First-principles data

DFT-PBEsol gives YLuS3 in #63 an isotropic aggregate VS of 1.867 km s⁻¹ and a ΘD (elastic) of 227.2 K.
PET-OMAD-S (machine-learned potential) predicts that La4Ir4ZnPd3 in #10 has an isotropic aggregate VS of 1.776 km s⁻¹ and a ΘD (elastic) of 223.8 K.
MACE-MPA-0 (machine-learned potential) gives Pt6Al7InSi in #1 an isotropic aggregate VS of 2.376 km s⁻¹ and a ΘD (elastic) of 311.8 K.
PET-OMat-S (machine-learned potential) gives SnPb2Si3C4Ge2 in #1 an isotropic aggregate VS of 2.346 km s⁻¹ and a ΘD (elastic) of 299.8 K.
DFT-PBEsol gives ZrTi5NbBi in #38 an isotropic aggregate VS of 2.341 km s⁻¹ and a ΘD (elastic) of 297.8 K.
PET-OMat-S (machine-learned potential) predicts that BaCaCo5Ge4 in #8 has an isotropic aggregate VS of 2.160 km s⁻¹ and a ΘD (elastic) of 272.8 K.
MACE-MPA-0+D3(BJ) (machine-learned potential) gives Ti4Fe3RuAl8 in P-43m an isotropic aggregate VS of 3.160 km s⁻¹ and a ΘD (elastic) of 444.9 K.
PET-OMat-S (machine-learned potential) predicts that HfScNi2Al10 in I4/mmm has an isotropic aggregate VS of 3.712 km s⁻¹ and a ΘD (elastic) of 484.3 K.
PET-OMat-S (machine-learned potential) predicts that CuAg3Zn2Ge2Se8 in #5 has an isotropic aggregate VS of 1.869 km s⁻¹ and a ΘD (elastic) of 213.8 K.
PET-OMat-S (machine-learned potential) gives TaV5Si2 in #115 an isotropic aggregate VS of 3.308 km s⁻¹ and a ΘD (elastic) of 459.8 K.
EAM (force field) predicts that Ti4Co16CuNi3 in P-43m has an isotropic aggregate VS of 2.871 km s⁻¹ and a ΘD (elastic) of 412.7 K.
DFT-r2SCAN gives Pt8CuAg in P4/m an isotropic aggregate VS of 1.744 km s⁻¹ and a ΘD (elastic) of 237.4 K.
DFT-PBEsol predicts that CsLiCdO2 in #2 (remark: doubtful: it relaxed to a cell whose proportions differ from the given one's by over 8%) has an isotropic aggregate VS of 1.590 km s⁻¹ and a ΘD (elastic) of 207.3 K.
DFT-PBEsol predicts that Nb6TeS in #200 has an isotropic aggregate VS of 3.089 km s⁻¹ and a ΘD (elastic) of 401.3 K.
EAM (force field) predicts that Fe2Co2Ni3Au5 in #8 has an isotropic aggregate VS of 1.617 km s⁻¹ and a ΘD (elastic) of 227.6 K.
MACE-MPA-0 (machine-learned potential) gives LaYCu4Si4 in #65 an isotropic aggregate VS of 3.328 km s⁻¹ and a ΘD (elastic) of 430.6 K.